DFT results

Task: estimate the r²SCAN result for La3Pb5 in Cmcm.
Answer: magnetic moment 0.00 μB/atom

Q: What does r²SCAN give for FeVO₃ in P6₃/mmc, #194?
A: The formation energy per atom is -2.05 eV/atom.

Q: What does GGA-PBE give for Os₂ReS₄Cl₃ in Cm, #8?
A: The calculated lowest direct bandgap is 1.28 eV.

Task: estimate the r²SCAN+rVV10 result for CdV2O6 in Cmce.
Answer: modulus of rigidity 30 GPa and Young modulus 73 GPa

Q: What does r²SCAN+rVV10 give for K₂CuCl₃ in Pnma, #62?
A: The mean atomic volume is 24.9 Å³/atom.

Q: What does r²SCAN give for La₂MgGe₂ in P4/mbm, #127?
A: The density is 5.68 g/cm³, the cohesive energy per atom is 4.32 eV/atom and the density of states at the Fermi level is 0.34 per eV per atom.

Task: estimate the r²SCAN+rVV10 result for RbZrS₂ in R3̄m, #166.
Answer: formation energy per atom -1.75 eV/atom

Q: What does GGA-PBE give for NaAlF₄ in Cmcm, #63?
A: The modulus of rigidity is 38.2 GPa and the Young modulus is 96 GPa.

Q: What does r²SCAN+U give for CaTi2O4-type MgCr₂O₄?
A: The density is 4.87 g/cm³ and the energy relative to competing phases is 95 meV per atom.
Measurements on MgCr2O4 (picrochromite, spinel, Fd-3m) find a density of 4.415 g/cm³ (299 K, X-ray diffraction).

Q: What does r²SCAN+U give for Cu₂CrO₅ in C2/c, #15?
A: The formation energy per atom is -1.20 eV/atom.

Q: What does r²SCAN give for Mn₃FeSi₆ in P2, #3?
A: The largest local moment is 2.25 μ_B, the magnetic polarization J is 0.02 T, the spin polarization ratio at the Fermi energy (absolute value) is 7 % and the energy gain of the FM state over the most stable alternative spin configuration is -5 meV per magnetic atom.

Q: What does r²SCAN give for LaIrH₅ in Immm, #71?
A: The density is 8.11 g/cm³, the energy relative to competing phases is 35 meV per atom, the cohesive energy per atom is 3.84 eV/atom and the density of states at the Fermi level is 0.06 per eV per atom.